First-principles data

β-gallium sesquioxide, Ti_{Ga}–Be_{Ga} center, charge +1, spin 1/2, on the Ga site with 4 O at a mean 1.84 Å and the Ga site with 6 O at a mean 2.00 Å, about Cs symmetry, nucleus: Be with 4 O at 1.59 to 1.92 Å, part of the defect, 1.92 Å from the atom with the most spin / DFT-HSE06 / isotropic ⁹Be hyperfine coupling a 2.46 MHz / axial ⁹Be hyperfine coupling b (A∥ = a + 2b) -1.10 MHz / quadrupole coupling eQVzz/h of ⁹Be 1.17 MHz / field-gradient asymmetry η 0.43 / net spin on the atom (in its Voronoi cell) -0.006 electrons / net s spin on the atom (in its PAW sphere) -0.002 electrons
h-boron nitride, Si_{B}–Be_{B} center, at the measured lattice, charge -1, spin 1/2, about C1 symmetry, nucleus: Be with 3 N at 1.54 to 1.58 Å, part of the defect, 2.51 Å from the atom with the most spin / r2SCAN on HSE06 geometries (remark: this charge is never the stable one) / isotropic ⁹Be hyperfine coupling a 0.37 MHz / axial ⁹Be hyperfine coupling b (A∥ = a + 2b) -0.42 MHz / quadrupole coupling eQVzz/h of ⁹Be 2.32 MHz / net spin on the atom (in its Voronoi cell) 0.003 electrons
wurtzite aluminium nitride, C_{N}–Be_{Al} center, charge -1, spin 1/2, about C3v symmetry, nucleus: Be with 3 N at 1.77 Å, part of the defect, 2.2 Å from the atom with the most spin / r2SCAN on HSE06 geometries / isotropic ⁹Be hyperfine coupling a -0.43 MHz / axial ⁹Be hyperfine coupling b (A∥ = a + 2b) -2.19 MHz / quadrupole coupling eQVzz/h of ⁹Be 1.30 MHz / net spin on the atom (in its Voronoi cell) 0.087 electrons